First-principles data

MgZnSi (space group P63/mmc, No. 194) by PET-OMat-S (machine-learned potential) -> lowest zone-center optical phonon frequency (negative if imaginary) -97.79 cm-1
Sc2PdCu (space group Fm-3m, No. 225) by HISS -> average volume per atom 17.7 A^3/atom